Computed values

When monoclinic ordered Na$_{0.25}$Li$_{1.75}$O (Cm) is calculated with SevenNet-l3i5+D3(BJ) (machine-learned potential), the cell volume per atom is 8.6 A^3/atom. When Ta2O5 (Cmmm) is calculated with PET-OMAD-S (machine-learned potential), the lowest zone-centre optic mode frequency (negative when imaginary) is 19.53 cm^-1. We ran LDA on orthorhombic O6 Si2 Zr1 (C222) (at 2 GPa) (remark: doubtful) and found that its orientationally averaged effective hole mass (harmonic average) is 1.820 mₑ. We ran PET-OMAD-S (machine-learned potential) on vacancy-ordered double perovskite Cs$_{2}$WCl$_{6}$ (Fm$\bar{3}$m) and found that its heat of formation is -1.43 eV/atom. Measurements on it find a formation enthalpy of -1446 kJ/mol (298 K, combustion calorimetry).